Relaxed structures from a DFT study of interstitial C near the interface of SiO2 on the polar faces of 4H-SiC (model 3)

They can include metastable forms and reference structures, such as a clean host or a free molecule. Learned potentials proposed many of the starting structures, and made any amorphous part.

A periodic cell (C92H8O62Si119, charge -1, net moment 1 μB), relaxed in r2SCAN:
281
Lattice="11.0972 0 0 -0.4268 11.089 0 -0.2774 0.1456 26.3739" pbc="T T T"
C 7.949 0.792 0.425
C 0.11 0.007 0.5
C 10.146 3.073 0.542
C 7.133 3.762 0.632
C 4.119 4.502 0.602
C 3.274 7.494 0.58
C 5.523 9.666 0.635
Si 9.782 1.241 0.737
C 5.026 1.536 0.696
C 1.974 2.188 0.708
C 1.155 5.232 0.741
C 6.32 6.721 0.747
C 9.297 5.977 0.789
C 0.323 8.187 0.802
C 8.522 9.001 0.808
C 2.432 10.416 0.809
Si 3.716 2.755 1.235
Si 6.76 2.021 1.256
Si 0.721 3.488 1.289
Si 8.853 4.234 1.283
Si 5.856 4.987 1.284
Si 2.864 5.75 1.262
Si 8.038 7.226 1.342
Si 5.022 7.963 1.278
Si 7.215 10.241 1.337
Si 4.199 10.89 1.274
Si -0.105 6.469 1.372
Si 2.022 8.67 1.363
Si 10.225 9.509 1.405
Si 1.58 0.554 1.549
C 9.644 0.75 2.388
C 6.756 2.023 3.177
C 3.725 2.765 3.161
C 0.753 3.496 3.202
C 8.852 4.248 3.194
C 5.864 4.983 3.18
C 2.888 5.739 3.174
C 8.019 7.233 3.229
C 5.011 7.946 3.182
C 7.137 10.168 3.234
C 4.17 10.898 3.192
C -0.093 6.452 3.255
C 2.045 8.678 3.255
C 10.202 9.406 3.298
C 1.584 0.552 3.367
C 9.733 1.382 3.677
Si 6.312 0.304 3.847
Si 5.447 3.251 3.8
Si 2.459 4.01 3.812
Si 7.583 5.492 3.821
Si 4.588 6.222 3.816
Si 6.718 8.449 3.84
Si 3.747 9.176 3.849
Si 8.882 10.66 3.836
Si 3.329 1.044 3.86
Si 8.408 2.577 3.94
Si 10.567 4.727 3.851
Si 1.611 6.954 3.864
Si 9.739 7.698 3.882
Si 0.761 9.893 3.945
Si 0.356 1.833 4.003
C 5.44 3.256 5.714
C 2.46 4.007 5.729
C 7.579 5.48 5.731
C 4.588 6.218 5.723
C 6.716 8.424 5.744
C 6.308 0.3 5.752
C 3.328 1.042 5.761
C 8.405 2.548 5.822
C 10.572 4.729 5.761
C 1.612 6.955 5.765
C 9.722 7.683 5.779
C 3.742 9.175 5.755
C 0.76 9.908 5.828
C 8.857 10.592 5.807
C 0.365 1.8 5.866
Si 5.867 4.984 6.341
Si 1.624 0.551 6.433
Si 9.708 1.261 6.364
Si 6.711 2.027 6.38
Si 3.738 2.773 6.358
Si 0.767 3.521 6.416
Si 8.859 4.258 6.389
Si 2.889 5.724 6.37
Si -0.095 6.459 6.389
Si 8.007 7.204 6.366
Si 5.015 7.937 6.367
Si 2.04 8.675 6.409
Si 10.134 9.407 6.425
Si 7.163 10.139 6.384
Si 4.177 10.896 6.378
C 5.862 4.985 8.239
C 1.611 0.548 8.326
C 9.714 1.278 8.268
C 6.708 2.018 8.262
C 3.73 2.771 8.253
C 0.763 3.523 8.304
C 8.872 4.261 8.27
C 2.882 5.724 8.271
C -0.089 6.475 8.29
C 8.012 7.204 8.261
C 5.008 7.932 8.266
C 2.036 8.673 8.308
C 10.151 9.413 8.326
C 7.146 10.138 8.281
C 4.158 10.891 8.272
Si 7.153 3.754 8.848
Si 10.985 0.056 8.939
Si 8.006 0.78 8.872
Si 4.996 1.534 8.884
Si 2.039 2.283 8.93
Si 10.143 3.001 8.885
Si 4.151 4.488 8.889
Si 1.18 5.244 8.928
Si 9.3 5.986 8.897
Si 6.307 6.713 8.872
Si 3.306 7.437 8.926
Si 8.441 8.918 8.928
Si 5.44 9.657 8.894
Si 2.458 10.398 8.93
Si 0.331 8.195 8.956
C 7.155 3.756 10.716
C 7.997 0.77 10.751
C 4.985 1.533 10.773
C 2.041 2.289 10.844
C 10.143 2.993 10.771
C 4.141 4.489 10.791
C 1.173 5.245 10.832
C 9.315 5.987 10.786
C 6.312 6.715 10.759
C 3.295 7.432 10.844
C 8.45 8.905 10.849
C 5.434 9.649 10.785
C 2.45 10.403 10.829
C 10.978 0.065 10.858
C 0.334 8.209 10.884
Si 6.715 2.022 11.295
Si 8.875 4.248 11.322
Si 5.869 4.986 11.319
Si 9.661 1.293 11.438
Si 0.734 3.517 11.424
Si 8.018 7.161 11.449
Si 5.018 7.919 11.402
Si 7.148 10.138 11.397
Si 4.163 10.889 11.404
Si 1.601 0.558 11.45
Si 3.755 2.78 11.479
Si 2.868 5.703 11.486
Si -0.09 6.481 11.479
Si 2.046 8.695 11.505
Si 10.144 9.437 11.525
C 6.709 2.001 13.109
C 8.898 4.258 13.148
C 5.849 4.991 13.14
C 1.6 0.592 13.338
C 0.703 3.521 13.309
C 5.021 7.886 13.281
C 7.132 10.113 13.276
C 4.181 10.886 13.29
C 9.606 1.303 13.369
C -0.069 6.49 13.403
C 8.02 7.114 13.382
C 2.074 8.725 13.447
C 3.785 2.786 13.466
C 2.859 5.681 13.453
C 10.147 9.463 13.495
Si 6.314 0.336 13.78
Si 3.353 1.028 13.931
Si 0.233 1.798 13.855
Si 8.277 2.657 13.874
Si 5.641 3.305 13.906
Si 10.507 4.762 13.898
Si 7.53 5.27 13.897
Si 4.625 6.144 13.877
Si 6.733 8.357 13.859
Si 9.708 7.687 14.033
Si 3.846 9.165 13.978
Si 8.77 10.664 14.01
Si 2.382 3.92 14.057
Si 1.643 6.999 14.05
Si 0.797 9.996 14.08
C 7.157 3.733 15.126
O 6.422 0.546 15.399
O 0.086 1.867 15.471
O 10.205 4.823 15.531
O 4.841 5.946 15.493
H 9.695 7.653 15.517
O 6.693 8.257 15.488
O 3.412 0.849 15.557
O 4.213 9.148 15.615
O 8.445 10.679 15.648
O 2.042 3.644 15.697
O 1.761 7.197 15.692
O 0.999 10.247 15.73
H 7.164 3.727 16.212
Si 1.006 2.65 16.537
Si 5.536 8.75 16.509
Si 7.092 11.104 16.457
Si 2.386 0.171 16.604
Si 10.502 4.877 17.114
Si 4.695 6.052 17.087
Si 1.849 6.755 17.244
O 6.289 9.954 17.298
O 7.881 1.221 17.447
O 1.697 1.45 17.356
O -0.008 3.426 17.532
O 0.575 5.868 17.522
O 3.162 5.872 17.511
O 5.194 7.539 17.525
O 5.496 4.867 17.814
O 2.708 10.526 17.819
O 9.303 5.486 18.024
O 1.811 7.853 18.43
Si 7.577 1.67 18.946
O 7.019 3.183 19.016
Si 5.703 4.098 19.218
Si 9.611 6.256 19.447
O 10.49 7.638 19.433
Si 2.558 10.525 19.431
O 4.446 3.164 19.63
O 6.501 0.679 19.661
O 8.98 1.602 19.747
Si 0.89 8.214 19.728
O 1.131 9.828 19.84
O 3.807 9.604 19.915
O 8.158 6.658 20.005
O 3.042 0.931 20.068
O 10.411 5.153 20.344
O 5.961 5.203 20.366
O 5.859 7.856 20.475
Si 3.829 2.17 20.767
Si 6.754 6.548 20.788
Si 4.761 8.914 21.024
O 1.341 7.62 21.176
Si 6.263 0.583 21.277
Si 9.046 1.663 21.356
O 5.013 1.524 21.665
O 5.58 10.137 21.716
O 2.909 3.038 21.764
O 9.411 3.156 21.809
Si 10.34 4.471 21.809
O 10.12 0.615 21.926
O 7.593 1.214 21.942
O 3.806 8.101 22.028
O 2.769 5.684 22.081
Si 2.454 7.262 22.302
O 0.676 4.124 22.44
O 7.09 6.415 22.365
Si 2.277 4.244 22.633
O 9.612 5.542 22.748
O 8.827 9.594 23.239
Si 8.239 6.004 23.42
Si 9.539 11.044 23.392
O 2.002 7.589 23.856
O -0.055 11.087 23.992
O 2.679 4.19 24.212
O 8.973 0.801 24.343
O 8.681 7.269 24.294
Si 8.095 8.742 24.412
O 7.11 2.463 24.496
O 7.736 4.93 24.479
O 6.485 8.652 24.488
O 5.844 11.104 24.482
O 5.248 4.127 24.589
O 3.979 9.067 24.638
O 4.058 6.394 24.744
Si 7.48 0.991 24.996
Si 3.896 4.818 25.114
Si 3.161 7.724 25.052
Si 5.378 9.683 25.145
Si 6.737 3.869 25.153
Si 0.971 0.357 25.448
O 1.476 1.948 25.646
O 1.882 10.516 25.715
O 8.57 9.424 25.779
H 9.956 3.514 25.858
H 4.739 1.656 25.97
H 0.825 5.393 26.016
H 6.072 6.867 26.025
H 9.063 6.154 26.074
H 0.042 8.338 26.078

A periodic cell (C92H8O62Si119), relaxed in r2SCAN:
281
Lattice="11.0972 0 0 -0.4268 11.089 0 -0.2774 0.1456 26.3739" pbc="T T T"
C 10.142 3.156 0.387
C 7.968 0.799 0.514
Si 9.769 1.34 0.625
C 7.117 3.767 0.631
C 4.105 4.499 0.6
C 3.26 7.497 0.585
C 5.495 9.664 0.642
C -0.397 11.08 0.564
C 5.008 1.533 0.691
C 1.947 2.187 0.725
C 1.149 5.228 0.745
C 6.302 6.716 0.741
C 9.289 5.99 0.776
C 0.325 8.174 0.79
C 8.494 8.991 0.79
C 2.383 10.431 0.853
Si 3.696 2.754 1.236
Si 8.844 4.248 1.24
Si 6.729 2.034 1.263
Si 0.692 3.482 1.294
Si 5.837 4.985 1.281
Si 2.856 5.748 1.265
Si 8.018 7.215 1.329
Si 5.004 7.954 1.279
Si 7.175 10.21 1.319
Si 4.166 10.895 1.281
Si -0.107 6.459 1.365
Si 2.017 8.673 1.376
Si 10.21 9.449 1.366
Si 1.513 0.593 1.613
C 10.343 1.458 2.287
C 6.735 2.015 3.167
C 3.724 2.762 3.163
C 0.76 3.525 3.224
C 8.875 4.203 3.167
C 5.868 4.979 3.175
C 2.896 5.74 3.174
C -0.096 6.463 3.248
C 8.023 7.216 3.215
C 5.014 7.947 3.181
C 7.175 10.17 3.208
C 4.184 10.887 3.194
C 2.04 8.667 3.262
C 10.177 9.446 3.263
C 1.642 0.529 3.416
C 9.75 1.255 3.537
Si 6.311 0.296 3.838
Si 5.44 3.255 3.803
Si 2.466 4.016 3.824
Si 7.592 5.465 3.809
Si 4.596 6.22 3.82
Si 6.726 8.432 3.83
Si 3.359 1.04 3.881
Si 0.379 1.806 3.947
Si 8.399 2.523 3.88
Si 10.58 4.732 3.856
Si 1.617 6.946 3.869
Si 9.736 7.701 3.866
Si 3.747 9.171 3.856
Si 8.858 10.594 3.94
Si 0.777 9.893 3.95
C 6.324 0.294 5.738
C 5.463 3.254 5.709
C 2.487 4.009 5.733
C 7.599 5.473 5.715
C 4.607 6.219 5.721
C 6.736 8.432 5.731
C 3.357 1.044 5.772
C 0.396 1.806 5.843
C 8.448 2.52 5.761
C 10.589 4.735 5.756
C 1.627 6.952 5.764
C 9.737 7.697 5.763
C 3.755 9.174 5.754
C 0.774 9.906 5.827
C 8.882 10.629 5.807
Si 5.886 4.983 6.34
Si 1.645 0.558 6.431
Si 9.76 1.291 6.385
Si 6.736 2.02 6.362
Si 3.761 2.775 6.367
Si 0.791 3.522 6.409
Si 8.884 4.25 6.367
Si 2.908 5.725 6.375
Si -0.079 6.463 6.388
Si 8.024 7.201 6.359
Si 5.03 7.937 6.369
Si 2.055 8.671 6.413
Si 10.165 9.407 6.433
Si 7.167 10.145 6.389
Si 4.192 10.893 6.384
C 6.736 2.017 8.241
C 8.889 4.251 8.247
C 5.882 4.985 8.232
C 8.03 7.202 8.248
C 1.631 0.548 8.321
C 9.737 1.281 8.266
C 3.752 2.772 8.253
C 0.783 3.525 8.296
C 2.902 5.726 8.269
C -0.073 6.476 8.283
C 5.028 7.933 8.261
C 2.054 8.674 8.305
C 10.164 9.416 8.318
C 7.17 10.138 8.272
C 4.182 10.889 8.27
Si 7.172 3.753 8.842
Si -0.087 0.058 8.942
Si 8.028 0.782 8.87
Si 5.019 1.535 8.88
Si 2.06 2.284 8.93
Si 10.167 3.006 8.885
Si 4.171 4.489 8.891
Si 1.2 5.245 8.926
Si 9.317 5.981 8.888
Si 6.325 6.711 8.87
Si 3.325 7.438 8.928
Si 8.46 8.913 8.928
Si 5.46 9.656 8.895
Si 2.478 10.398 8.931
Si 0.349 8.194 8.957
C 8.018 0.769 10.744
C 7.175 3.755 10.706
C 5.008 1.534 10.765
C 2.061 2.289 10.839
C 10.163 2.994 10.765
C 4.161 4.49 10.787
C 1.192 5.246 10.825
C 9.332 5.985 10.774
C 6.332 6.714 10.752
C 3.315 7.433 10.84
C 8.469 8.904 10.843
C 5.457 9.649 10.78
C 2.472 10.404 10.825
C -0.099 0.065 10.853
C 0.352 8.21 10.877
Si 6.736 2.021 11.294
Si 8.893 4.247 11.319
Si 5.889 4.986 11.317
Si 9.681 1.293 11.438
Si 0.755 3.518 11.422
Si 8.037 7.159 11.446
Si 5.038 7.918 11.401
Si 7.169 10.138 11.397
Si 4.186 10.89 11.404
Si 1.622 0.559 11.451
Si 3.776 2.78 11.478
Si 2.887 5.704 11.485
Si -0.072 6.48 11.476
Si 2.066 8.696 11.505
Si 10.163 9.437 11.526
C 6.729 2.001 13.105
C 8.917 4.258 13.141
C 5.869 4.991 13.135
C 1.62 0.592 13.334
C 0.723 3.522 13.303
C 5.041 7.885 13.276
C 7.153 10.113 13.273
C 4.203 10.886 13.286
C 9.626 1.303 13.364
C 2.878 5.681 13.447
C -0.051 6.491 13.396
C 8.04 7.114 13.375
C 2.094 8.725 13.441
C 3.806 2.786 13.461
C 10.167 9.463 13.49
Si 6.335 0.336 13.78
Si 3.374 1.028 13.93
Si 0.253 1.799 13.853
Si 8.297 2.658 13.871
Si 5.661 3.304 13.903
Si 10.525 4.762 13.895
Si 7.55 5.269 13.894
Si 4.644 6.143 13.874
Si 6.753 8.355 13.857
Si 1.661 7 14.047
Si 9.728 7.687 14.029
Si 3.867 9.165 13.976
Si 8.791 10.665 14.01
Si 2.401 3.92 14.054
Si 0.818 9.997 14.078
C 7.178 3.733 15.122
O 6.448 0.55 15.398
O 0.104 1.869 15.467
O 10.219 4.823 15.525
O 4.857 5.943 15.488
H 9.713 7.654 15.513
O 6.714 8.253 15.484
O 3.434 0.846 15.554
O 4.234 9.144 15.61
O 8.466 10.68 15.645
O 2.061 3.644 15.69
O 1.776 7.199 15.686
O 1.019 10.248 15.725
H 7.183 3.727 16.207
Si 1.024 2.652 16.534
Si 5.556 8.744 16.507
Si 7.114 11.1 16.459
Si 2.405 0.171 16.604
Si 10.514 4.878 17.11
Si 4.708 6.047 17.083
Si 1.861 6.757 17.24
O 6.308 9.949 17.293
O 1.716 1.451 17.351
O 7.905 1.209 17.461
O 0.01 3.429 17.527
O 0.583 5.875 17.513
O 3.174 5.874 17.505
O 5.214 7.531 17.521
O 5.504 4.855 17.805
O 2.723 10.526 17.82
O 9.312 5.482 18.019
O 1.82 7.855 18.427
Si 7.588 1.661 18.956
O 7.023 3.171 19.019
Si 5.708 4.091 19.211
Si 9.611 6.26 19.439
O 10.492 7.639 19.424
Si 2.562 10.525 19.431
O 4.448 3.161 19.628
O 6.518 0.667 19.676
Si 0.892 8.216 19.719
O 8.985 1.602 19.774
O 1.132 9.829 19.834
O 3.807 9.604 19.928
O 8.156 6.664 19.996
O 3.044 0.93 20.072
O 10.403 5.16 20.35
O 5.962 5.202 20.355
O 5.856 7.856 20.49
Si 3.833 2.169 20.765
Si 6.753 6.545 20.776
Si 4.757 8.914 21.037
O 1.337 7.623 21.171
Si 6.264 0.578 21.288
Si 9.036 1.682 21.379
O 5.018 1.527 21.668
O 5.572 10.137 21.741
O 2.915 3.038 21.767
O 9.378 3.182 21.828
Si 10.335 4.479 21.812
O 10.121 0.66 21.983
O 7.593 1.205 21.973
O 3.8 8.103 22.046
O 2.758 5.686 22.091
Si 2.444 7.264 22.299
O 0.67 4.109 22.434
O 7.094 6.4 22.356
Si 2.27 4.239 22.627
O 9.632 5.556 22.77
O 8.758 9.626 23.236
Si 8.241 6 23.411
Si 9.505 11.053 23.42
O 1.983 7.59 23.857
O -0.106 11.044 24.06
O 2.666 4.186 24.213
O 8.656 7.275 24.291
O 8.975 0.81 24.422
Si 8.052 8.739 24.396
O 7.088 2.449 24.549
O 7.739 4.921 24.474
O 6.444 8.636 24.493
O 5.85 11.102 24.542
O 5.239 4.14 24.584
O 3.938 9.088 24.655
O 4.043 6.401 24.753
Si 3.135 7.726 25.049
Si 7.475 0.989 25.052
Si 6.723 3.881 25.15
Si 3.88 4.821 25.107
Si 5.35 9.673 25.152
Si 0.923 0.359 25.495
O 1.428 1.938 25.668
H 9.964 3.691 25.74
O 8.534 9.425 25.765
O 1.813 10.507 25.767
H 4.718 1.654 25.966
H 0.825 5.386 26.019
H 6.048 6.862 26.019
H 9.061 6.17 26.061
H 0.056 8.325 26.066

A periodic cell (C92H8O62Si119), relaxed in r2SCAN:
281
Lattice="11.0972 0 0 -0.4268 11.089 0 -0.2774 0.1456 26.3739" pbc="T T T"
C 7.958 0.812 0.458
C 10.16 3.11 0.498
C 0.111 0.034 0.551
C 7.138 3.779 0.623
C 4.127 4.515 0.591
C 3.28 7.506 0.572
C 5.529 9.677 0.637
Si 9.793 1.289 0.66
C 5.031 1.547 0.686
C 1.984 2.204 0.702
C 1.165 5.251 0.726
C 6.323 6.732 0.737
C 9.305 5.995 0.773
C 0.33 8.205 0.793
C 8.525 9.008 0.794
C 2.441 10.426 0.811
Si 3.727 2.773 1.223
Si 6.751 2.048 1.252
Si 0.733 3.512 1.268
Si 8.857 4.256 1.257
Si 5.859 5.002 1.274
Si 2.874 5.764 1.251
Si 8.04 7.234 1.327
Si 5.025 7.97 1.272
Si 7.217 10.236 1.332
Si 4.21 10.901 1.269
Si -0.098 6.484 1.357
Si 2.031 8.678 1.359
Si 10.223 9.507 1.398
Si 1.619 0.571 1.554
C 9.646 0.775 2.326
C 3.733 2.773 3.149
C 6.764 2.031 3.169
C 0.752 3.506 3.182
C 8.869 4.25 3.171
C 5.871 4.991 3.169
C 2.893 5.746 3.163
C -0.086 6.466 3.24
C 8.027 7.237 3.216
C 5.017 7.954 3.175
C 2.05 8.686 3.248
C 7.157 10.177 3.228
C 4.179 10.904 3.185
C 10.201 9.426 3.289
C 1.598 0.562 3.365
C 9.736 1.32 3.595
Si 6.316 0.308 3.844
Si 5.451 3.263 3.796
Si 2.469 4.018 3.804
Si 10.576 4.744 3.839
Si 7.587 5.496 3.81
Si 4.594 6.228 3.812
Si 6.724 8.448 3.835
Si 3.753 9.181 3.847
Si 3.345 1.054 3.86
Si 8.414 2.594 3.908
Si 1.619 6.96 3.859
Si 9.743 7.703 3.874
Si 0.772 9.897 3.942
Si 8.879 10.626 3.891
Si 0.381 1.849 3.976
C 6.312 0.297 5.742
C 5.448 3.256 5.704
C 2.463 4.004 5.716
C 10.579 4.733 5.743
C 7.588 5.476 5.716
C 4.593 6.218 5.714
C 6.721 8.423 5.735
C 3.747 9.176 5.747
C 3.332 1.044 5.755
C 0.349 1.793 5.829
C 8.426 2.529 5.779
C 1.618 6.956 5.755
C 9.729 7.685 5.767
C 0.765 9.907 5.819
C 8.86 10.59 5.814
Si 5.873 4.985 6.337
Si 1.627 0.548 6.422
Si 9.712 1.256 6.38
Si 6.717 2.023 6.365
Si 3.744 2.775 6.355
Si 0.768 3.523 6.401
Si 8.871 4.255 6.372
Si 2.894 5.724 6.365
Si -0.087 6.462 6.384
Si 8.013 7.201 6.361
Si 5.019 7.935 6.365
Si 2.047 8.674 6.406
Si 10.145 9.4 6.431
Si 7.159 10.134 6.389
Si 4.18 10.895 6.377
C 6.719 2.018 8.243
C 3.737 2.771 8.242
C 8.878 4.253 8.248
C 5.869 4.984 8.228
C 8.018 7.201 8.25
C 1.613 0.55 8.31
C 9.719 1.276 8.262
C 0.767 3.517 8.284
C 2.888 5.722 8.26
C -0.083 6.472 8.279
C 5.013 7.931 8.257
C 2.042 8.673 8.299
C 10.156 9.41 8.32
C 7.15 10.135 8.275
C 4.165 10.891 8.263
Si 7.159 3.753 8.84
Si 10.993 0.053 8.938
Si 8.01 0.778 8.87
Si 5.003 1.534 8.876
Si 2.046 2.282 8.923
Si 10.15 3 8.88
Si 4.158 4.488 8.884
Si 1.186 5.241 8.919
Si 9.305 5.982 8.888
Si 6.312 6.711 8.868
Si 3.312 7.436 8.922
Si 8.447 8.913 8.927
Si 5.443 9.654 8.893
Si 2.463 10.398 8.924
Si 0.338 8.191 8.954
C 8.003 0.768 10.742
C 7.162 3.754 10.703
C 6.319 6.713 10.749
C -0.113 0.063 10.849
C 4.993 1.533 10.761
C 2.047 2.287 10.832
C 10.149 2.991 10.76
C 4.148 4.487 10.781
C 1.178 5.241 10.819
C 9.32 5.984 10.774
C 3.3 7.43 10.835
C 8.456 8.902 10.841
C 5.44 9.647 10.777
C 2.456 10.403 10.818
C 0.34 8.206 10.875
Si 6.721 2.02 11.29
Si 8.88 4.246 11.316
Si 5.875 4.984 11.313
Si 1.607 0.557 11.446
Si 9.667 1.291 11.434
Si 0.741 3.515 11.418
Si 8.024 7.158 11.444
Si 5.023 7.917 11.398
Si 7.153 10.136 11.394
Si 4.17 10.889 11.399
Si 3.761 2.779 11.473
Si 2.874 5.701 11.479
Si -0.084 6.477 11.473
Si 2.052 8.694 11.5
Si 10.15 9.435 11.522
C 6.715 1.999 13.101
C 8.904 4.256 13.138
C 5.856 4.989 13.131
C 1.606 0.59 13.329
C 0.709 3.519 13.298
C 5.027 7.883 13.273
C 7.139 10.111 13.269
C 4.188 10.885 13.281
C 9.613 1.301 13.36
C 2.865 5.679 13.441
C -0.063 6.488 13.393
C 8.027 7.112 13.373
C 2.081 8.723 13.436
C 3.792 2.784 13.455
C 10.154 9.461 13.487
Si 6.321 0.334 13.775
Si 0.239 1.797 13.85
Si 3.36 1.027 13.924
Si 8.283 2.655 13.868
Si 5.647 3.303 13.899
Si 10.513 4.76 13.891
Si 7.536 5.267 13.89
Si 4.632 6.141 13.871
Si 6.739 8.354 13.854
Si 2.388 3.917 14.049
Si 1.65 6.998 14.043
Si 9.715 7.684 14.026
Si 3.853 9.163 13.971
Si 8.777 10.662 14.005
Si 0.806 9.995 14.075
C 7.163 3.731 15.118
O 6.433 0.547 15.392
O 3.421 0.849 15.549
O 0.092 1.868 15.463
O 10.207 4.821 15.521
O 4.847 5.941 15.484
H 9.702 7.651 15.51
O 6.699 8.252 15.481
O 4.22 9.147 15.605
O 8.452 10.677 15.64
O 2.049 3.642 15.685
O 1.771 7.198 15.68
O 1.01 10.246 15.722
H 7.17 3.725 16.203
Si 1.014 2.65 16.53
Si 5.541 8.746 16.503
Si 7.1 11.1 16.453
Si 2.396 0.171 16.599
Si 10.506 4.878 17.106
Si 4.699 6.047 17.08
Si 1.856 6.755 17.235
O 1.704 1.449 17.348
O 6.295 9.95 17.29
O 7.893 1.213 17.448
O 0.002 3.429 17.524
O 0.575 5.877 17.507
O 3.165 5.866 17.5
O 5.196 7.535 17.517
O 5.502 4.864 17.808
O 2.721 10.53 17.814
O 9.308 5.483 18.018
O 1.822 7.853 18.421
Si 7.586 1.667 18.944
O 7.025 3.178 19.011
Si 5.712 4.098 19.212
Si 9.618 6.262 19.436
O 10.497 7.642 19.421
Si 2.567 10.529 19.425
O 4.453 3.167 19.631
O 6.516 0.675 19.667
Si 0.897 8.218 19.715
O 8.987 1.606 19.755
O 1.139 9.831 19.83
O 3.814 9.608 19.916
O 8.167 6.666 19.999
O 3.052 0.933 20.069
O 10.417 5.163 20.342
O 5.973 5.205 20.359
O 5.865 7.859 20.476
Si 3.84 2.172 20.765
Si 6.762 6.551 20.776
Si 4.767 8.917 21.023
O 1.345 7.627 21.167
Si 6.272 0.582 21.28
Si 9.046 1.683 21.359
O 5.026 1.529 21.666
O 5.583 10.139 21.728
O 2.921 3.038 21.768
O 9.393 3.18 21.813
Si 10.345 4.481 21.804
O 10.136 0.659 21.953
O 7.605 1.205 21.959
O 3.812 8.105 22.033
O 2.768 5.689 22.081
Si 2.456 7.269 22.29
O 0.678 4.116 22.434
O 7.103 6.419 22.358
Si 2.279 4.245 22.623
O 9.635 5.555 22.757
O 8.799 9.631 23.233
Si 8.255 6.018 23.407
Si 9.533 11.066 23.399
O 2.005 7.598 23.851
O -0.072 11.074 24.028
O 2.68 4.201 24.209
O 8.69 7.289 24.283
O 8.997 0.825 24.391
Si 8.092 8.755 24.401
O 7.12 2.476 24.511
O 7.749 4.951 24.48
O 6.484 8.655 24.497
O 5.864 11.116 24.509
O 5.254 4.139 24.578
O 3.975 9.091 24.644
O 4.07 6.41 24.741
Si 7.491 1.009 25.009
Si 3.164 7.736 25.037
Si 6.742 3.893 25.14
Si 3.9 4.832 25.096
Si 5.382 9.689 25.145
Si 0.967 0.378 25.46
O 1.47 1.963 25.645
O 1.866 10.527 25.727
H 9.976 3.575 25.823
O 8.576 9.442 25.769
H 4.75 1.668 25.961
H 0.836 5.412 26
H 6.072 6.878 26.016
H 9.07 6.175 26.058
H 0.047 8.359 26.069
